{"formula": "indium zinc oxide (amorphous, 2 In per 1 Zn)", "case": "In atom (bonded to 6 O; 3.99 Å from the defect) at an O vacancy holding one H (charge +1; as H on metal; the missing O was bonded to 3 In; nearest metals In at 2.1 Å, In at 2.2 Å, In at 2.5 Å, Zn at 3.1 Å and Zn at 3.1 Å)", "xc": "LAK on r2SCAN geometries", "remark": "such values missed their lab check, which had only other elements; a learned potential made the glass", "¹¹⁵In quadrupolar coupling constant C_Q [MHz]": -239}
{"formula": "amorphous In-Zn oxide (In:Zn = 1:2)", "case": "In atom (with a share of the trapped electrons; neighbours O at 2.09, 2.11 and 2.13 Å; nearest metal Zn at 2.74 Å; 1.59 Å from the defect) at an O vacancy (charge 0; the missing O was bonded to 2 In and 1 Zn; nearest metals In at 1.6 Å, Zn at 1.6 Å, In at 2.1 Å, Zn at 2.9 Å and Zn at 3.2 Å)", "xc": "HSE06 on r2SCAN geometries", "remark": "such values missed their lab check, which had only other elements; a learned potential made the glass", "¹¹⁵In quadrupolar coupling constant C_Q [MHz]": -117, "EFG tensor asymmetry": 0.45}
{"formula": "amorphous In-Ga-Zn oxide (In:Ga:Zn = 3:1:1)", "case": "In atom (bonded to 5 O; 3.85 Å from the defect) at an O vacancy with one H 2.7 Å away (charge -1; as H on metal; the missing O was bonded to 2 In and 1 Ga; the metals nearest to the vacant site are In at 1.5 Å, Ga at 1.7 Å, In at 2.9 Å, Zn at 3.2 Å and In at 3.3 Å)", "xc": "r²SCAN", "remark": "such values missed their lab check, which had only other elements; a learned potential made the glass; metals trap two of the electrons, and in HSE06 such forms are almost never as stable as charge +1; includes a lasting rearrangement of the glass", "¹¹⁵In quadrupolar coupling constant C_Q [MHz]": 319, "EFG tensor asymmetry": 0.48}
{"formula": "amorphous phase of In-Ga-Zn-O with 5:1:6 cation stoichiometry", "case": "In atom (bonded to 6 O; 3.72 Å from the defect) at an O vacancy (charge +2; the missing O was bonded to 1 In and 3 Zn; nearest metals Zn at 2.2 Å, In at 2.3 Å, Zn at 2.3 Å, Zn at 2.9 Å and Zn at 3.7 Å)", "xc": "LAK on r2SCAN geometries", "remark": "such values missed their lab check, which had only other elements; a learned potential made the glass; includes a lasting rearrangement of the glass", "¹¹⁵In quadrupolar coupling constant C_Q [MHz]": 193}
{"formula": "amorphous phase of In-Ga-Zn-O with 3:2:1 cation stoichiometry", "case": "In atom (bonded to 6 O; 3.87 Å from the defect) at an O vacancy (charge 0; the missing O was bonded to 1 In and 2 Ga; nearest metals In at 1.7 Å, Ga at 1.8 Å, Ga at 2.6 Å, Ga at 3.1 Å and In at 3.8 Å)", "xc": "LAK on r2SCAN geometries", "remark": "such values missed their lab check, which had only other elements; a learned potential made the glass; the sign means little, as η is near 1", "¹¹⁵In quadrupolar coupling constant C_Q [MHz]": 162}
{"formula": "indium gallium oxide (amorphous, 2 In per 1 Ga)", "case": "In atom (with a share of the trapped electrons; neighbours O at 2.09, 2.23, 2.31 and 2.49 Å; nearest metal Ga at 3.34 Å; 3.39 Å from the defect) at interstitial H (charge -1; as a hydroxyl; nearest metals Ga at 2.6 Å, In at 2.7 Å, In at 2.7 Å, In at 2.8 Å and Ga at 3.0 Å)", "xc": "HSE06 on r2SCAN geometries", "remark": "such values missed their lab check, which had only other elements; a learned potential made the glass; it may ionize in a larger cell; metals trap two of the electrons, and in HSE06 such forms are almost never as stable as charge +1; the sign means little, as η is near 1", "¹¹⁵In quadrupolar coupling constant C_Q [MHz]": 230, "EFG tensor asymmetry": 1}
{"formula": "amorphous In-Zn oxide (In:Zn = 5:1)", "case": "In atom (bonded to 5 O; 2.69 Å from the defect) at interstitial H (charge -1; as a hydroxyl; nearest metals Zn at 2.3 Å, Zn at 2.6 Å, In at 2.7 Å, In at 2.7 Å and In at 3.0 Å)", "xc": "LAK on r2SCAN geometries", "remark": "such values missed their lab check, which had only other elements; a learned potential made the glass; it may ionize in a larger cell; metals trap two of the electrons, and in HSE06 such forms are almost never as stable as charge +1; includes a lasting rearrangement of the glass", "¹¹⁵In quadrupolar coupling constant C_Q [MHz]": 262}
{"formula": "indium zinc oxide (amorphous, 1 In per 3 Zn)", "case": "In atom (bonded to 6 O; 2.66 Å from the defect) at an O vacancy holding one H (charge -1; as H on metal; the missing O was bonded to 1 In and 3 Zn; nearest metals Zn at 1.3 Å, In at 2.0 Å, Zn at 2.1 Å, Zn at 2.3 Å and Zn at 3.1 Å)", "xc": "LAK on r2SCAN geometries", "remark": "such values missed their lab check, which had only other elements; a learned potential made the glass; it may ionize in a larger cell; metals trap two of the electrons, and in HSE06 such forms are almost never as stable as charge +1", "¹¹⁵In quadrupolar coupling constant C_Q [MHz]": -246}